DFT results

Formula & Space group & System & Theory & Result \\
\hline
cubic La$_{2}$O$_{3}$ & - & (201)-oriented surface, top layer La, then La and 2 O & r2SCAN & outward shift δz of outer La atoms with respect to mid-slab -0.15 Å \\
Mg4TeSe3 & R3m & (11-20) surface, ending in Mg4TeSe3 over Mg4TeSe3 & r2SCAN+rVV10 & outward shift δz of outer Te atoms with respect to mid-slab 0.57 Å; outward shift δz of outer Se atoms with respect to mid-slab 0.00 Å \\
monoclinic iron oxide Fe$_{5}$O$_{7}$ & C2/m & (201)-oriented surface, top layer a half-occupied layer of O, then FeO & r2SCAN & outward shift δz of outer O atoms with respect to mid-slab 0.36 Å \\
orthorhombic intermetallic YMg$_{2}$Pt & Cmcm & (010)-oriented surface, top layer Y, then 2 Mg & r2SCAN & outward shift δz of outer Y atoms with respect to mid-slab -0.07 Å \\
hieratite (K$_{2}$SiF$_{6}$) & - & (111)-oriented surface, top layer K, then 3 F & r2SCAN & outward shift δz of outer K atoms with respect to mid-slab -0.13 Å \\
tetragonal calcium nickel cobalt fluoride CaNiCoF$_{6}$ & P4$_{2}$nm & (100)-oriented surface, top layer 2 F, then F & r2SCAN+U & outward shift δz of outer F atoms with respect to mid-slab 0.04 Å \\
Li4GeO4 & Cmcm & (110) surface, ending in Li over 2 Li & r2SCAN & outward shift δz of outer Li atoms with respect to mid-slab -0.13 Å \\
iridarsenite (IrAs$_{2}$) & - & (001)-oriented surface, top layer As, then As and Ir & r2SCAN & outward shift δz of outer As atoms with respect to mid-slab -0.27 Å \\
Mg3Ag4 & I4/mmm & (001) surface, ending in Ag over Mg & r2SCAN & outward shift δz of outer Ag atoms with respect to mid-slab -0.03 Å \\
A15 Nb$_{3}$Al & - & (111)-oriented surface, top layer a half-occupied layer of Al, then 3 Nb & r2SCAN & outward shift δz of outer Al atoms with respect to mid-slab -0.27 Å \\
orthorhombic barium lanthanum silicide BaLaSi$_{2}$ & Cmcm & (100)-oriented surface, top layer BaLaSi$_{2}$, then BaLaSi$_{2}$ & r2SCAN & outward shift δz of outer Si atoms with respect to mid-slab -0.18 Å; outward shift δz of outer La atoms with respect to mid-slab -0.19 Å \\
orthorhombic yttrium gold telluride Y$_{7}$Au$_{2}$Te$_{2}$ & Imm2 & (010)-oriented surface, top layer a half-occupied layer of YTe$_{2}$, then Y & r2SCAN & outward shift δz of outer Y atoms with respect to mid-slab -0.42 Å; outward shift δz of outer Te atoms with respect to mid-slab -0.02 Å \\
ScCoGe & Pnma & (001) surface, ending in Sc over Ge & r2SCAN & outward shift δz of outer Sc atoms with respect to mid-slab -0.24 Å \\
orthorhombic CsN$_{3}$O$_{4}$ & Pca2$_{1}$ & (010)-oriented surface, top layer Cs, then O, O and N & r2SCAN & outward shift δz of outer Cs atoms with respect to mid-slab -0.30 Å \\
tetragonal scandium iron carbide ScFeC$_{2}$ & P4/nmm & (100)-oriented surface, top layer ScFeC$_{2}$, then ScFeC$_{2}$ & r2SCAN & outward shift δz of outer Sc atoms with respect to mid-slab -0.18 Å; outward shift δz of outer Fe atoms with respect to mid-slab 0.04 Å \\
Tm(OH)2Cl & P21/m & (10-1) surface, ending in O over H & r2SCAN+rVV10 & outward shift δz of outer O atoms with respect to mid-slab 0.00 Å \\